clean Cu(111), reaction Ru(PhEt)(Et-chd) → Ru(PhEt)* + Et-chd* (Ru(PhEt)(Et-chd) = (1-ethyl-1,4-cyclohexadiene)(ethylbenzene)ruthenium) at a full inhibitor layer of pyridine (bound by pyridine → C5H4N* + ½ H2; 4.7 per nm²), less one molecule per cell,, 1.48 nm² cell by r²SCAN+rVV10 (remark: not checked against measurements; a higher saddle may lie on the way; a spectator ligand has slipped on or left its metal; from a constrained structure, not a true saddle; the inhibitors move aside, over an unknown barrier) → transition-state energy (relative to the separated reactants) 2.36 eV, activation barrier (from the adsorbed state) 3.29 eV, shift of the transition-state energy by the inhibitor (inhibited less uninhibited surface, each at its best site) 2.64 eV